At the r2SCAN + SOC level, orthorhombic K₂HfTiO₅ (Cmc2₁) shows a spin splitting ΔEVB of 1 meV and a spin splitting of the conduction band of 5 meV. According to r2SCAN + SOC, orthorhombic KNaGeO₃ (Pna2₁) has a spin splitting ΔEVB of 0.00 meV and a spin splitting of the conduction band of 0.00 meV. According to r2SCAN + SOC, monoclinic CaBiO₃ (C2/c) has a spin splitting ΔEVB of 0.00 meV, a linear-in-k valence-band spin-splitting parameter of 0.00 eV Å, a spin splitting of the conduction band of 0.00 meV and a CB spin-splitting coefficient α of 0.00 eV Å. At the r2SCAN + SOC level, monoclinic BaPt(PO₄)₂ (C2/m) shows a spin splitting ΔEVB of 0.00 meV, a linear-in-k valence-band spin-splitting parameter of 0.00 eV Å, a spin splitting of the conduction band of 0.00 meV and a CB spin-splitting coefficient α of 0.00 eV Å. At the r2SCAN + SOC level, Ba4HfO6 (R-3c) shows a spin splitting ΔEVB of 0.00 meV, a linear-in-k valence-band spin-splitting parameter of 0.00 eV Å, a spin splitting of the conduction band of 0.00 meV and a CB spin-splitting coefficient α of 0.00 eV Å. According to r2SCAN + SOC, trigonal LiTlPbF₆ (P312) has a spin splitting ΔEVB of 4 meV, a spin splitting of the conduction band of 12 meV and a CB spin-splitting coefficient α of 0.23 eV Å. According to r2SCAN + SOC, orthorhombic MgI₂·8H₂O (Cmce) has a spin splitting ΔEVB of 0.00 meV, a linear-in-k valence-band spin-splitting parameter of 0.00 eV Å, a spin splitting of the conduction band of 0.00 meV and a CB spin-splitting coefficient α of 0.00 eV Å. According to r2SCAN + SOC, triclinic AgHg₂InBr₄ (P1) has a spin splitting ΔEVB of 12 meV, a linear-in-k valence-band spin-splitting parameter of 0.10 eV Å and a spin splitting of the conduction band of 60 meV. At the r2SCAN + SOC level, C7H8O3S (P212121) shows a spin splitting ΔEVB of 0.00 meV and a spin splitting of the conduction band of 0.00 meV. According to r2SCAN + SOC, monoclinic K₃BSe₃ (C2/c) has a spin splitting ΔEVB of 0.00 meV, a linear-in-k valence-band spin-splitting parameter of 0.00 eV Å, a spin splitting of the conduction band of 0.00 meV and a CB spin-splitting coefficient α of 0.00 eV Å. According to r2SCAN + SOC, PbSn2GeTe4 (P2/m) has a spin splitting ΔEVB of 0.00 meV, a linear-in-k valence-band spin-splitting parameter of 0.00 eV Å, a spin splitting of the conduction band of 0.00 meV and a CB spin-splitting coefficient α of 0.00 eV Å. At the r2SCAN + SOC level, orthorhombic TlZnRhF₆ (Imma) shows a spin splitting ΔEVB of 0.00 meV, a linear-in-k valence-band spin-splitting parameter of 0.00 eV Å, a spin splitting of the conduction band of 0.00 meV and a CB spin-splitting coefficient α of 0.00 eV Å. According to r2SCAN + SOC, rhombohedral potassium iodate has a spin splitting ΔEVB of 65 meV, a linear-in-k valence-band spin-splitting parameter of 0.60 eV Å, a spin splitting of the conduction band of 100 meV and a CB spin-splitting coefficient α of 0.96 eV Å. According to r2SCAN + SOC, monoclinic C₁₀H₁₀O₁₂Zn₂ (P2₁/c) has a spin splitting ΔEVB of 0.00 meV, a linear-in-k valence-band spin-splitting parameter of 0.00 eV Å, a spin splitting of the conduction band of 0.00 meV and a CB spin-splitting coefficient α of 0.00 eV Å. At the r2SCAN + SOC level, monoclinic FrAsSe₃ (P2₁) shows a spin splitting ΔEVB of 120 meV and a spin splitting of the conduction band of 31 meV. At the r2SCAN + SOC level, trigonal ordered Rb₀.₅K₂.₅As (P3m1) shows a spin splitting ΔEVB of 54 meV and a spin splitting of the conduction band of 0.00 meV. According to r2SCAN + SOC, orthorhombic KZnScF₆ (Imma) has a spin splitting ΔEVB of 0.00 meV, a linear-in-k valence-band spin-splitting parameter of 0.00 eV Å, a spin splitting of the conduction band of 0.00 meV and a CB spin-splitting coefficient α of 0.00 eV Å. At the r2SCAN + SOC level, triclinic C₁₀H₁₁AuIN₃ (P1̄) shows a spin splitting ΔEVB of 0.00 meV, a linear-in-k valence-band spin-splitting parameter of 0.00 eV Å, a spin splitting of the conduction band of 0.00 meV and a CB spin-splitting coefficient α of 0.00 eV Å. According to r2SCAN + SOC, rhombohedral K₃Au₃Sb₂ (R3̄m) has a spin splitting ΔEVB of 0.00 meV, a linear-in-k valence-band spin-splitting parameter of 0.00 eV Å, a spin splitting of the conduction band of 0.00 meV and a CB spin-splitting coefficient α of 0.00 eV Å. At the r2SCAN + SOC level, C13H32Br2N2O2 (P1) shows a spin splitting ΔEVB of 89 meV and a spin splitting of the conduction band of 0.00 meV. According to r2SCAN + SOC, trigonal Li₂GeF₆ (lithium hexafluorogermanate) (P321) has a spin splitting ΔEVB of 13 meV and a spin splitting of the conduction band of 0.00 meV. At the r2SCAN + SOC level, orthorhombic CsLi₂Br₂Cl (Cmcm) shows a spin splitting ΔEVB of 0.00 meV, a linear-in-k valence-band spin-splitting parameter of 0.00 eV Å, a spin splitting of the conduction band of 0.00 meV and a CB spin-splitting coefficient α of 0.00 eV Å. According to r2SCAN + SOC, strontium sulfoapatite (Sr₁₀(PO₄)₆S) has a spin splitting ΔEVB of 0.00 meV, a linear-in-k valence-band spin-splitting parameter of 0.00 eV Å, a spin splitting of the conduction band of 0.00 meV and a CB spin-splitting coefficient α of 0.00 eV Å. According to r2SCAN + SOC, orthorhombic AgCO₂N₃ (Pbcm) has a spin splitting ΔEVB of 0.00 meV, a linear-in-k valence-band spin-splitting parameter of 0.00 eV Å, a spin splitting of the conduction band of 0.00 meV and a CB spin-splitting coefficient α of 0.00 eV Å.